r²SCAN on r²SCAN+rVV10 geometries gives a surface Rh atom (bonded to 9 Rh, and to S of the adsorbate; 0.1 Å above the adsorbate-free surface's top heavy atom) beside reacted H2S (split into S (on Rh) and 2 × H (on Rh)) on bare Rh(111) surface (adsorption density 1.01 nm⁻²) (remark: other products may be lower) a ground-state Bader charge of Rh of 0.02 e and a Bader charge of Rh with the core hole (hole charge included) of -0.10 e.